Simulation summary

RbLi₂InBr₆ (space group R3̄); r²SCAN+rVV10; m_h* (ab plane): 1.3 m₀
Pu2Tc2Ge2C (space group C2/m); r2SCAN; shortest Tc–C bond length: 1.93 Å; shortest Tc–Ge bond length: 2.52 Å; shortest Pu–C bond length: 2.66 Å